Formula & Symmetry & Case & Theory & Remark & Result \\
\hline
V_Si close to the interface between nitrided SiO2 and the polar faces of 4H-SiC & - & 5.8 Å into the 4H-SiC from interface 1, the Si face, (0001), of 4H-SiC against nitrided SiO2, at a site bonded to 4 C & HSE06 & one site in one model; the defect moves or rebonds away from this site; this method missed its lab check & isotropic C-13 hyperfine coupling of the atom with the largest spin density, charge state +1 110.6 MHz \\
reaction Rh(EtCp)(chd)* → Rh(EtCp)* + chd* on Rh(111) precovered with 1.3 (EtCp) per nm² & - & 1.57 nm² cell, chd: 1,3-cyclohexadiene & harmonic transition-state theory on rev-vdW-DF2 & this method missed its lab check on clean surfaces' barriers; a lower path may have been missed; only an estimate, as no saddle converged; may be too fast, as any rise to the separated fragments isn't counted & log10(k1/s⁻¹), forward step, T = 200 °C -15.2; log10(k1/s⁻¹), forward step, T = 300 °C -10.2; log10(k1/s⁻¹), forward step, T = 400 °C -6.7; log10(reaction probability per collision from the gas) at 300 °C, site blocking by the layer ignored -17.4 \\
RhAl (CsCl prototype), Σ3 (111)[1-10] symmetric tilt grain boundary, Nb on Al site & - & one solute atom per 0.61 nm² & r2SCAN & not checked against measurements; the fracture surfaces are metastable & Rice-Wang strengthening energy per solute atom (positive = strengthening, negative = embrittling), solute in its most stable site on either fracture surface -1.16 eV; change in the Griffith work of interfacial separation due to the solute (most stable site on either fracture surface) -0.30 J/m²; solute segregation energy to the free surface of RhAl, substitutional bulk reference, most favourable site on either fracture surface (negative favours segregation) -1.57 eV \\
bare Cu(110) & - & ordered monolayer of the phosphonic acid C18H39O3P (R-PO(OH)2 → RPO3H* + ½ H2, R = octadecyl), 4.46 molecules per nm², 2 per cell & rev-vdW-DF2 & not checked against measurements; a thicker slab binds a little more weakly & SAM formation energy per molecule vs the unfunctionalized surface and gas-phase precursor (negative if exothermic) -3.43 eV; reaction energy per unit area relative to the uncoated surface and gas-phase molecules (negative = favorable) -15.3 eV/nm² \\
zinc-blende ZnS & - & P_{S}, net spin 0 μB at charge +3 and 1 μB at charge +2 & r2SCAN & it has rearranged away from the named sites; one charge is never the lowest (negative U); one charge would lose its carrier to a band; such energies were too low in their lab check & vertical optical emission energy, conduction band to defect, charge +3 before capture 0.95 eV; vertical optical transition energy for hole ionization at q = +3 1.76 eV \\
MgZnSe2 & P-4m2 & Hf on Mg's site, an ordered alloy & DD-RSH-CAM & - & emission linewidth at 300 K for hole capture by the +1 charge state 0.34 eV \\
aluminium nitride & - & Ti_{Al}–Ca_{Al} complex, charge +1, spin 1/2, about C1 symmetry, nucleus: Ti with 4 N at 1.85 to 1.93 Å, part of the defect, 4.76 Å from the atom with the most spin & HSE06 & not checked against measurements; the sign means little, as η is near 1 & CQ(⁴⁷Ti) -18.7 MHz; EFG asymmetry parameter η 0.94 \\
iridium monosilicide & Pnma & Ga_{Si}, rich limits set by the pure elements or spontaneous vacancies, ignoring other compounds & RPBE on r2SCAN geometries & not checked against measurements & solution energy of Ga under Ir-rich conditions, relative to bulk Ga -0.48 eV; solution energy of Ga under Si-rich conditions, relative to bulk Ga 0.85 eV \\
amorphous oxide of In and Zn in the atomic ratio 2:1 & - & O atom (neighbours Zn at 2.06 Å (which has 4 O), In at 2.17 Å (5 O), In at 2.18 Å (6 O), In at 2.18 Å (5 O); 3.25 Å from the defect) at an O vacancy (charge 0; the missing O was bonded to 3 In and 1 Zn; nearest metals In at 1.6 Å, Zn at 1.8 Å, In at 2.0 Å, In at 2.9 Å and In at 3.7 Å) & r2SCAN with half a core hole & such values missed their lab check; a learned potential made the glass; includes a lasting rearrangement of the glass & change in oxygen K-edge X-ray absorption onset energy from that of the same atom without the defect -0.48 eV; O K-edge XAS spectral centroid relative to that of the same atom in the absence of the defect -0.20 eV \\
Se-doped 2H-WS2 (P63/mmc, 6.25% of S sites substituted, 2.3×10²¹ cm⁻³) & - & bulk layered crystal, periodic array of neutral dopants, at the undoped r2SCAN+rVV10 lattice, no spin-orbit coupling & TASK on r2SCAN+rVV10 geometries & not checked against measurements & height of the conduction valley at 0.25 of the K-to-H distance above the conduction band minimum in the pristine host 0.022 eV; doped-minus-undoped energy of the conduction valley at 0.25 of the way from K to H relative to the conduction band edge 0.070 eV \\
oxidation of the Si-Si bond in the SiH(OSiH3)(SiH3)-SiH3 cluster (a model for the native oxide of silicon) by H2O2 in the presence of NH3 in aqueous medium & - & 3 further explicit waters, etchant at 1 mol/L, its parts already together, multistep oxidation & r2SCAN-D4/SMD//B3LYP-D4 & this method missed its lab check; in ωB97M-V/SMD it lies below a neighboring minimum, so is no barrier from that side & Gibbs free energy difference ΔG at 25 °C of transition state 1 (Si-O formation accompanied by H transfer) with respect to the sum of the isolated reactants 25.9 kJ/mol \\
beta-gallia & C2/m & Zn_{Ga}–S_{O} complex, charge 0, spin 1/2, on the Ga site with 4 O at a mean 1.84 Å and the O site with 3 Ga at a mean 1.91 Å, about Cs symmetry, nucleus: S with 1 Zn at 2.31 Å and 2 Ga at 2.31 to 2.32 Å, part of the defect and with the most spin & PBEsol on HSE06 geometries & this charge is never the stable one & ³³S NQCC -28.8 MHz; atomic spin population (Voronoi partitioning) 0.590 electrons \\
gaseous SiF4(thf) & - & name: tetrafluoro(tetrahydrofuran)silicon & G0W0@ωB97X-D3(BJ)//ωB97X-D3(BJ) & not checked against measurements & binding energy of occupied level 17 counted down from the HOMO, degenerate levels counted once 20.1 eV; binding energy of occupied level 18 counted down from the HOMO, degenerate levels counted once 20.4 eV; binding energy of occupied level 19 counted down from the HOMO, degenerate levels counted once 20.9 eV; binding energy of occupied level 20 counted down from the HOMO, degenerate levels counted once 24.6 eV; binding energy of occupied level 21 counted down from the HOMO, degenerate levels counted once 25.6 eV; binding energy of occupied level 22 counted down from the HOMO, degenerate levels counted once 32.9 eV \\
bare Al(111) slab & - & Cl atom (bonded to 2 Al of the surface; one of 2 alike) of the adsorbed product of the step WCl4* → WCl3* + Cl* (earlier: WCl5 dissociates at its bond to Cl), coverage 0.91 per nm² & RPBE ΔSCF on r2SCAN+rVV10 geometries & not checked against measurements; the product may have lower forms & BE(Cl 2p3/2) + Φ(adsorbate-free surface) − BE(Cl 2p3/2, Cl bonded to H in HCl gas) -4.35 eV \\
gaseous InMe(OAc) & - & name: (acetato)(methyl)indium & binary-encounter-Bethe (BEB) theory on G0W0 levels//ωB97X-D3(BJ) & not checked against measurements & electron-impact total ionization cross section (TICS) at 50 eV 14.3 Å²; electron-impact total ionization cross section (TICS) at 70 eV 15.5 Å²; electron-impact total ionization cross section (TICS) at 100 eV 15.4 Å²; electron-impact total ionization cross section (TICS) at 200 eV 12.8 Å²; electron-impact total ionization cross section (TICS) at 500 eV 7.86 Å²; electron-impact total ionization cross section (TICS) at 1000 eV 4.87 Å² \\
cubic yttrium(III) oxide & Ia-3 & v_{Y}–v_{O} complex, charge 0, spin 1/2, on the Y site with 6 O at a mean 2.28 Å, about C1 symmetry, nucleus: O with 4 Y at 2.28 to 2.32 Å, 2.81 Å from the atom with the most spin & DD-PBE0 on HSE06 geometries & this charge is never the stable one & isotropic ¹⁷O HFCC -13.4 MHz; uniaxial hyperfine constant b of the oxygen-17 nucleus (A∥ = a + 2b) -9.95 MHz; quadrupolar coupling constant χ of oxygen-17 0.92 MHz; atomic spin population (Voronoi partitioning) 0.055 electrons \\